Simulation summary

We ran r2SCAN on hexagonal GePd2 (remark: without LO-TO splitting) and found that its highest-frequency Γ mode without LO–TO splitting is 237 1/cm.
When K2ZnCl4 (I4/mmm) is calculated with DD-r2SCANH, the computed E_gap is 6.90 eV.